1. tetragonal SnSi$_{2}$ in I$\bar{4}$m2, 4 GPa: HSE06 hybrid DFT computed E$_{g}$ 0.7 eV
2. rhombohedral KAl$_{2}$NbO$_{6}$ in R3: MACE-MPA-0 (machine-learned potential) enthalpy of formation -2.7 eV/atom
3. Nb3Bi in Pm-3n: r²SCAN+SOC volume per atom 19 Å3/atom
4. rhombohedral HfNb$_{4}$ in R$\bar{3}$m, at the lattice parameters of TiNb$_{4}$: BLYP density of electronic states g(E) within roughly 0.2 eV on either side of the Fermi level 1.481 states/eV per atom
5. orthorhombic WHfO$_{4}$ in Imm2: optB86b-vdW density of electronic states g(E) within roughly 0.2 eV on either side of the Fermi level 0.535 states/eV per atom
6. rhombohedral In$_{5}$Al$_{2}$P$_{4}$As$_{3}$ in R3m, +1.6% (0001) biaxial strain: HSE06 hybrid DFT computed E$_{g}$ 1.2 eV
7. hexagonal Zr$_{3}$Ta$_{3}$SiAs$_{2}$ in P$\bar{6}$2m: DFT-LDA density of electronic states g(E) within roughly 0.2 eV on either side of the Fermi level 1.123 states/eV per atom
8. monoclinic Ni$_{2}$GeO$_{6}$ in C2/m: mBEEF (remark: doubtful: it includes the strain energy of another functional's geometry) enthalpy of formation -1.2 eV/atom